Simulation summary

DFT-HSE06 predicts that CsS3(010) [P-1] (9.1 Å slab) has an electron affinity (EA) of 1.96 eV.

DFT-r2SCAN gives a (11-20) slab of HgZnS2 (with a thickness of about 8 Å, orientation given in the ordered crystal's own axes) an electron affinity (EA) of 4.31 eV.

DFT-PBEsol predicts that K3Sb2(110) [C2/c] (6.4 Å slab) has an electron affinity (EA) of 1.63 eV.

r2SCAN+SOC predicts that a 2D sheet of Zr4S5SeTe2 [Pm] (2 ML) (remark: doubtful) has an electron affinity (EA) of 5.17 eV.

DFT-r2SCAN gives Pb2CdSnTe4(110) [P4mm] (9.5 Å slab) an electron affinity (EA) of 3.95 eV.

HSE06+D3 gives a 2D sheet of NbSe2Br2 [C2/m] (1 layer thick) an electron affinity (EA) of 3.76 eV.

DFT-HSE06 predicts that the (0001) surface of BeO [P63/m] (8.3 Å film) has an electron affinity (EA) of 1.10 eV. In the lab, BeO (P63mc) shows an electron affinity of 1.5 eV.

DFT-r2SCAN predicts that Na2CdGeO4(100) [I-4] (7.7 Å slab) has an electron affinity (EA) of 4.20 eV.

DFT-HSE06 gives CaZrV2O8(100) [I-4m2] (10.5 Å slab) an electron affinity (EA) of 4.36 eV.

HISS+SOC gives the (11-20) surface of Cs2SiH6 [P-3m1] (5.7 Å film) an electron affinity (EA) of 1.44 eV.

DFT-r2SCAN predicts that the (11-20) surface of RbK2Bi [P-6m2] (9.3 Å film) has an electron affinity (EA) of 2.62 eV.

revTPSS predicts that CsAgCl2(001) [Cmcm] (11.1 Å slab) has an electron affinity (EA) of 2.52 eV.

r2SCAN+rVV10 gives a sheet of Lu2PbCl2 [R-3m] (1 layer) an electron affinity (EA) of 3.30 eV.

HISS+SOC predicts that the (11-20) surface of KIrS2 [R3m] (9.2 Å film) has an electron affinity (EA) of 2.44 eV.

DFT-HSE06 gives a 2D sheet of W2SeTe3 [Pmc21] (2 ML) (remark: doubtful) an electron affinity (EA) of 3.37 eV.

HSE06+D3 predicts that a sheet of Li2PdI6 [P-31m] (2 layers) has an electron affinity (EA) of 5.19 eV.